First-principles data

According to r2SCAN, neutral V_Se in Bi₃AsSe₃ in R3m (in the selenium-rich limit) has a defect formation enthalpy ΔH_f of 1.84 eV. According to r2SCAN+rVV10, neutral V_N in CrMg₂N₃ in Cmc2₁ (in the nitrogen-rich limit) has a defect formation enthalpy ΔH_f of 2.36 eV. According to r2SCAN+U, neutral Vac_V in V₂TiO₄ in P1̄ (in the vanadium-rich limit) has a defect formation enthalpy ΔH_f of 1.52 eV. According to r2SCAN+rVV10, neutral V_Sb in CsSbSe₂ in P2₁/c (in the antimony-rich limit) has a defect formation enthalpy ΔH_f of 2.02 eV. At the r2SCAN level, neutral V_S in Bi₂TeS₂ in R3m (in the sulfur-rich limit) shows a defect formation enthalpy ΔH_f of 1.81 eV. At the r2SCAN level, neutral V_Co in Pt₂CoMo in P4/mmm (in the cobalt-rich limit) shows a defect formation enthalpy ΔH_f of 1.23 eV. At the r2SCAN+rVV10 level, neutral V_S in SnHgCu₂Te₂S₂ in C2 (in the sulfur-rich limit) shows a defect formation enthalpy ΔH_f of 1.60 eV. According to r2SCAN+rVV10, neutral V_Ag in BiAg₃Se₃ in P3̄1m (in the silver-rich limit) has a defect formation enthalpy ΔH_f of 0.16 eV. At the r2SCAN level, neutral V_N in ZrSrN₂ in R3̄m (in the nitrogen-rich limit) shows a defect formation enthalpy ΔH_f of 2.28 eV. According to r2SCAN+rVV10, neutral V_Se in Ni₂TaTeSe in Pnma (in the selenium-rich limit) has a defect formation enthalpy ΔH_f of 2.71 eV. According to r2SCAN, neutral V_Fe in AlPt₃Fe₂ in P4/mmm (in the iron-rich limit) has a defect formation enthalpy ΔH_f of 1.26 eV. At the r2SCAN level, neutral Vac_V in GaIrV₆ in Pm3̄ (in the vanadium-rich limit) shows a defect formation enthalpy ΔH_f of 2.82 eV. At the r2SCAN level, neutral V_N in ZnMg₂BN₃ in P6₃/mmc (in the nitrogen-rich limit) shows a defect formation enthalpy ΔH_f of 3.26 eV. According to r2SCAN, neutral V_Ga in GaZr₂N in P6₃/mmc (in the gallium-rich limit) has a defect formation enthalpy ΔH_f of 2.82 eV. According to r2SCAN, a neutral Na vacancy in NaAuTe in P63/mmc (Na-rich) has a defect formation enthalpy ΔH_f of 1.78 eV. According to r2SCAN, neutral V_C in Ta₂ZrC₃ in C2/m (in the carbon-rich limit) has a defect formation enthalpy ΔH_f of 0.84 eV.